Si30.2Al8O40.8N21 glass by HSE (remark: a learned potential made the glass) → theoretical Eg including tail states 4.742 eV
Mg20.1Al11.3Si6.3Ti4.2O58.1 glass by HSE (remark: a learned potential made the glass) → theoretical Eg including tail states 4.896 eV
Si17.5Y10.6Al9.9O54.6N7.4 glass by HSE (remark: a learned potential made the glass) → theoretical Eg including tail states 4.842 eV
Al20.7Sc8.8Si8.8O61.8 glass by r²SCAN (remark: a learned potential made the glass) → theoretical Eg including tail states 4.157 eV